Calculations on PbN3Br (P21/m) with SevenNet-l3i5 (machine-learned potential) yield a mean atomic volume of 19.4 A^3/atom.

Calculations on a (10-10)-oriented surface of trigonal Ni2AuCuSn4 (P-3m1, trigonal) (d_slab = 10.5 Å) with HSE06 hybrid DFT yield a theoretical energy gap of 0.00 eV.

With DFT (PBEsol), we obtain for MnFe4Co6Ge (Imm2) a density of electronic states g(E) within roughly 0.4 eV on either side of the Fermi level of 0.764 states/eV per atom, a spin polarization near the Fermi level of -40.77 %, a largest on-site spin moment of 3.081 μB and an energy of mixing ΔE_mix (reference states: Mn5Co6Ge and Fe5Co6Ge, both in space group Immm) of 1.089 meV/atom.

Calculations on tetragonal MoRu2Ni (P4/mmm, tetragonal) with HISS yield a density of electronic states g(E) within roughly 0.4 eV on either side of the Fermi level of 0.388 states/eV per atom.